{"compound": "α-cristobalite SiO2(101) with 4.9 single silanols per nm²", "system": "band of the Si-O stretch of OH bonded to Si (mixed with the motion of the slab's own bonds; 3 modes per cell) at the reacting site after the step O-H* + SiMe3(NMe2) → O-SiMe3* + HNMe2, 1.6 nm² cell", "method": "PBEsol", "remark": "such values missed their lab check in r2SCAN+rVV10; the product may have lower forms", "harmonic wavenumber (intensity-weighted mean) [cm-1]": 953}